compound  symmetry  system  method  result
MgVO2  R-3m  (10-14) surface, ending in MgVO2 over MgVO2  r²SCAN+U  outer atoms move out from slab middle (O) 0.01 Å; outer atoms move out from slab middle (V) -0.03 Å; outer atoms move out from slab middle (Mg) -0.04 Å
CdZnTe2  P-4m2  Zn vacancy  DFT-HSE06  transition level above valence band (+2/0) 0.10 eV; transition level below conduction band (+2/0) 1.72 eV; transition level above valence band (0/-1) 0.46 eV; transition level below conduction band (0/-1) 1.35 eV; transition level above valence band (-1/-2) 0.47 eV; transition level below conduction band (-1/-2) 1.35 eV
double perovskite La2NiRuO6  -  (10-1) slab, terminated by 2 O over O  DFT-r2SCAN  tensile surface stress averaged over directions 2.0 N/m
cubic double perovskite Ba2ZnWO6  -  (100) slab, terminated by ZnWO4 over O, from the bulk band edges  DFT-r2SCAN  electron affinity 3.59 eV
Sr2Zn2O2SeS  P3m1  V_Se center  DFT-HSE06  transition level above valence band (+2/0) 1.61 eV; transition level below conduction band (+2/0) 1.49 eV; transition level above valence band (0/-1) 3.08 eV; transition level below conduction band (0/-1) 0.01 eV
CsMn2V2O7Cl  Pma2  (001) slab, terminated by Mn over Cl, from the bulk band edges  DFT-HSE06  electron affinity 2.60 eV
Ti4SiC2  Cmcm  (001) surface, ending in TiSi over Ti  DFT-r2SCAN  work function 4.06 eV
DyMnB4  Pbam  (010) surface, ending in 2 B over Dy  DFT-r2SCAN  tensile surface stress averaged over directions 0.8 N/m